Calculated properties

At the GGA-PBEsol level, CuIr$_6$Ti$_5$ (Immm, orthorhombic) shows a density of states within about 0.4 eV of the Fermi energy of 0.720 states/eV per atom. According to optPBE-vdW, CrHf$_2$N (P6$_3$/mmc, hexagonal) (remark: not the ground state) has a magnetic moment of 0.5 μB/atom.